According to r2SCAN meta-GGA, triclinic Cu23O12 (space group P-1) has a density of 6.16 g/cm3, an energy above the convex hull of competing phases of 43 meV/atom, an E_coh of 4.02 eV/atom and a Fermi-level density of states of 0.34 per eV per atom.
According to a fit to the RPA's screening (on r2SCAN's bands), monoclinic BaZn(PO4)F (space group P2_1/c) has an inverse screening length of 1.39 Å⁻¹.
At the r2SCAN meta-GGA level, tetragonal V5B2HSe (space group I4/mcm) shows a net magnetic moment μ of 0.00 μB/atom.
According to r2SCAN+U, PdCrO4 (space group C2/c) has a modulus of rigidity of 16 GPa and a Young's modulus of elasticity of 41 GPa.
According to r2SCAN+U, high-pressure delta-V2O5 has a density of 4.23 g/cm3. Measurements on V2O5 (orthorhombic, Pmmn) find a density of 3.35 g/cm³ (theoretical density).
At the r2SCAN+rVV10 level, tetragonal Al2GeTe (space group I-42d) shows a formation energy of -0.25 eV/atom.
At the r2SCAN+rVV10 level, orthorhombic La3GeN (space group Cmcm) shows a formation energy of -1.03 eV/atom.
According to r2SCAN+rVV10, monoclinic Sn2RuTe2 (space group P2_1) has a net magnetic moment μ of 0.00 μB/atom.
According to r2SCAN meta-GGA, monoclinic YAl4C3N (space group C2/m) has a net magnetic moment μ of 0.00 μB/atom.
According to PET-MAD, on structures that it relaxed and DFT didn't, a (110) slab of cubic MgFeIr2 (space group Fm-3m) (remark: on (110), next to Fe, Ir and Mg) has an E_ads(dissociated N2, adjacent fragments, MLIP//MLIP) of 0.02 eV.
According to r2SCAN meta-GGA, TiNi5Pb2 (space group I4/mmm) has a net magnetic moment μ of 0.00 μB/atom.
At the r2SCAN+rVV10 level, orthorhombic Cu12Sb3AsS16 (space group Amm2) shows a particle elongation (Gibbs–Wulff construction) of 1.04, a flatness of the minimum-surface-energy crystal shape of 1.04, a fraction of the Wulff shape covered by the predominant {hkl} family of 22 %, a surface energy weighted by Wulff facet area fractions of 0.50 J/m2, a 5 nm particle formation energy of -0.225 eV/atom and a sphericity of the Wulff shape of 0.93.
According to HSE06 hybrid DFT, Zn4PSeSCl (space group Pc) has a formation energy of -0.78 eV/atom.
According to r2SCAN meta-GGA, the (001) surface of Cs2CaCl4 (space group Pbam) has a surface energy of 0.18 J/m2.
According to r2SCAN meta-GGA, monoclinic La2MnTaO6 (space group P2_1/c) has a maximum magnetic moment on an individual atom of 4.09 μ_B, a saturation magnetic polarisation J_s of 0.35 T and an energy by which FM order is favored over the best competing order of 32 meV per magnetic atom.
According to r2SCANh, triclinic Sn7Ge15IrO44(AsO4) (space group P1) has a volume of 13.1 Å3/atom.
At the r2SCAN+U+rVV10 level, triclinic Fe17O18 (space group P-1) shows a density of 5.73 g/cm3 and an energy above the convex hull of competing phases of 22 meV/atom.
At the r2SCAN meta-GGA level, tetragonal Sr2Hf7C7O2 (space group I4/mmm) shows a formation energy of -1.38 eV/atom.
At the r2SCAN meta-GGA level, a (10-1) slab of monoclinic AcN2 (space group C2/c) shows a r2SCAN molecular adsorption energy of H2 of -0.15 eV.
At the r2SCAN meta-GGA level, trigonal MnAu3Pb2Sn2 (space group P-3m1) shows a formation energy of -0.07 eV/atom.
At the HSE06 hybrid DFT level, tetragonal MgAl2Se4 (space group I-4) shows a calculated direct band gap of 3.79 eV and a calculated fundamental gap including spin–orbit effects of 3.66 eV.
At the HSE06 hybrid DFT level, triclinic K4ZnO3 (space group P-1) shows a calculated energy band gap of 3.24 eV.
At the r2SCAN+D4 level, monoclinic H2TeO4 (space group P2_1/c) shows a formation energy of -1.03 eV/atom.
At the r2SCAN meta-GGA level, Mn2B (space group P-3m1) shows a density of 5.96 g/cm3, an energy above the convex hull of competing phases of 297 meV/atom, an E_coh of 4.22 eV/atom and a Fermi-level density of states of 0.52 per eV per atom. In the lab, Mn2B (CuAl2 type, I4/mcm) shows a density of 7.2 g/cm³ (directly measured, not X-ray, direct density measurement).
According to r2SCAN meta-GGA, hexagonal Ta3GaC2 (space group P6_3/mmc) has a density of 13.45 g/cm3, an energy above the convex hull of competing phases of -7 meV/atom, an E_coh of 7.59 eV/atom and a Fermi-level density of states of 0.08 per eV per atom.
At the r2SCAN meta-GGA level, Cu2ZnSiS4 (space group P-421m) shows a modulus of rigidity of 37 GPa and a Young's modulus of elasticity of 98 GPa.
At the HSE06 hybrid DFT level, h-MgO shows a formation energy of -2.75 eV/atom. Experiment gives MgO (periclase, Fm-3m) a formation enthalpy of -143.84 kcal/mol, or -3.1188 eV/atom.
At the r2SCAN meta-GGA level, orthorhombic Hf2ZrPbB5 (space group Cmmm) shows a volume of 12.9 Å3/atom.
At the r2SCAN meta-GGA level, BiGaO4 (space group P2/c) (no spin) shows a volume of 11.5 Å3/atom.
According to r2SCAN meta-GGA, rhombohedral Sr6CdZr(BO3)6 (space group R-3) has a net magnetic moment μ of 0.00 μB/atom.
At the r2SCAN meta-GGA level, orthorhombic Ba2Nb2O5N (space group Cmcm) shows a γ (most stable face and termination) of 0.71 J/m2 and a Φ (lowest-energy face, lowest-energy termination) of 1.63 eV.
According to r2SCAN meta-GGA, YSnGe (space group Cmcm) has a modulus of rigidity of 45 GPa and a Young's modulus of elasticity of 111 GPa.